Simulation summary

formula  case  theory  remark  mean Bader charge of Gd [e]  mean Bader charge of Hf [e]  mean Bader charge of Zr [e]  mean Bader charge of O [e]
Gd-doped polar orthorhombic Hf0.5Zr0.5O2 (Pca2₁) with Gd on 12.5% of cation sites and charge-compensating vacancies on 3.12% of O sites  epitaxial constraint: polar phase (111), biaxial strain +2%, orientation of lowest energy for this phase, 1 SQS, Hf14Zr14Gd4O62  r²SCAN+rVV10  the best-oriented polar phase is strongly distorted  2.21  2.73  2.68  -1.36